Simulation summary

According to DFT-LDA, Ni6Be3Si2 [R-3m] (compare: mixture) has a theoretical Eg (LDA) of 0.00 eV.

According to DFT (r2SCAN), YTaN2 [P6_3/mmc, no. 194] has a volume of 12.1 Å³ per atom.